Simulation summary

[r2SCAN] ZnAuSc [P-62m] (remark: doubtful: the k-mesh, or the interpolation on it, may be too coarse): cell length a = 7.423 Å, unit-cell parameter c = 3.382 Å
[HSE06] wurtzite-derived TiZnN₂, (010) surface plane, 16.2 Å film: mean NN distance = 1.919 Å, geometric slab thickness excluding atomic radii = 14.71 Å, minimum distance between any two atoms = 1.762 Å
[v2-sregTM] AuSn4Sb2 [C2/m], (110) surface, 7.9 Å film: density of states N(E) averaged over approximately EF ± 0.2 eV = 0.339 states/eV per atom
[r2SCAN] SnLaO [P4/nmm], carbon dopant on an oxygen site, 1 in 8: density of states N(E) averaged over approximately EF ± 0.4 eV = 0.369 states/eV per atom
[PBEsol] AlCo₄Ti₅ [P4/mmm], (110) surface plane, 8.1 Å film: mean NN distance = 2.446 Å, geometric slab thickness excluding atomic radii = 6.476 Å, minimum distance between any two atoms = 2.299 Å
[PBEsol] Ni7Si [Fm-3m] (remark: doubtful: the average over energy may be far from the value at the Fermi level itself, and can even change the other way): spin polarization near the Fermi level = -33.04 %
[HSE06] Zn₈CS₇ [P3m1], middle pair: calculated largest eigenvalue gap in the neighborhood of the Fermi level = 2.964 eV, calculated electronic gap between occupied and empty levels = 0.000 eV
[r2SCAN+rVV10] MnFeCo3PtNi2 [P2/m]: density of states N(E) averaged over approximately EF ± 0.4 eV = 0.680 states/eV per atom, spin polarization near the Fermi level = -54.71 %, maximum local spin moment = 3.667 μ_B
[r2SCAN+rVV10] CrCsTe₂ [R-3m], (11-20) surface plane, 4.1 Å film: net magnetic moment μ = 0.75 μB/atom
[HSE06] B1 AlN: calculated largest eigenvalue gap in the neighborhood of the Fermi level = 6.067 eV, calculated electronic gap between occupied and empty levels = 6.067 eV; vs measured: AlN (phase not stated): band gap = 6.2 eV (298 K, second group's measurement, ±0.1 eV, optical absorption)
[r2SCAN] In₂Te [P-3m1], (0001) surface plane, 16.6 Å film: mean NN distance = 3.137 Å, geometric slab thickness excluding atomic radii = 14.58 Å, minimum distance between any two atoms = 3.128 Å
[PBEsol] HfTi4C5 [C2/m], (100) surface, 8.9 Å film: work function = 4.01 eV